DFT results

Q: What does PET-OMAD-S (machine-learned potential) give for Cd5SSe3Te in I4mm?
A: The cell volume per atom is 23 Å³ per atom.

Q: What does PBEsol give for the hafnium zirconium carbide Hf₅ZrC₂ in C2/m, monoclinic?
A: The cell volume per atom is 18 Å³ per atom.

Task: estimate the HSE06 result for GaAl₃N₂P₂ in Pm, monoclinic (+1.5% uniaxial strain along [001]).
Answer: theoretical lowest direct band-gap energy E_dir 1.558 eV

Q: What does PET-OMAD-S (machine-learned potential) give for the cesium copper sulfide CsCuS in P6₃/mmc, hexagonal?
A: The bulk modulus B is 45 GPa.

Task: estimate the mBEEF result for KScSSe in P3m1, trigonal.
Answer: theoretical band gap 2.4 eV

Q: What does r²SCAN+D3(BJ) give for RbOsF6 in R-3m?
A: The magnetization M is 0.4 μB/atom.

Task: estimate the PBEsol result for GaAlNP in P222₁, orthorhombic (remark: without LO-TO splitting).
Answer: ω_max(Γ) 549 cm⁻¹

Q: What does SevenNet-l3i5+D3(BJ) (machine-learned potential) give for Zn2TiGeO6 in R3?
A: The wavenumber of the lowest-lying optical phonon at the Brillouin zone centre (negative if imaginary) is 107.2 cm⁻¹.

Q: What does LDA give for TlNaTeBr₄Cl₂ in C2, monoclinic (remark: doubtful: it relaxed to a cell whose proportions differ from the given one's by over 8%)?
A: The hole effective mass (harmonic mean over directions) is 1.325 mₑ.

Task: estimate the optB88-vdW result for CuAuSn intermetallic in I4/mmm, tetragonal (+1.5% uniaxial strain along [110]).
Answer: cell volume per atom 19 Å³ per atom

Task: estimate the r2SCAN result for the tin germanide SnGe₃ in R3m, rhombohedral (-0.5% biaxial strain in the (0001) plane).
Answer: electronic DOS in a window of about ±0.2 eV centered on the Fermi energy 0.033 states/eV per atom, E_strain 0.569 meV atom⁻¹ and average in-plane normal stress (+ tensile, − compressive) -0.715 GPa

Q: What does r2SCAN give for the hafnium tantalum nitride Hf₂TaN₂ in R3̄m, rhombohedral?
A: The (ρλ)_c is 7.609 10⁻¹⁶ Ω m².